Calculated properties

formula; symmetry; case; theory; remark; result
Cu3PdPt2; No. 123; -; MACE-MPA-0 (machine-learned potential); -; "shear modulus (Hill average) 53.96 GPa; Young's modulus (Hill average) 145.3 GPa; elastic constant C11 245.7 GPa; elastic constant C12 86.43 GPa; elastic constant C13 146.9 GPa; elastic constant C33 169.3 GPa"
Sn2Pd3Mg2; No. 160; Cd_Pd (site 2 of 3), 1 out of 12; GGA-PBEsol; doubtful; substitution energy 1.84 eV
Zn2La3(101) slab; No. 139; 11.0 Å thick film; GGA-PBEsol; -; density of states within about 0.2 eV of the Fermi level 1.200 states/eV per atom
In3CuLa(100) slab; No. 107; 9.0 Å thick film; PET-OMAD-S (machine-learned potential); -; surface energy 0.80 J/m²